DFT results

At the HSE06 hybrid DFT level, ordered In0.75Ga0.25Sb (space group P-43m, no. 215) (remark: doubtful: it includes the strain energy of another functional's geometry) shows an energy of mixing from InSb and GaSb in the F-43m structure of 11.35 meV/atom.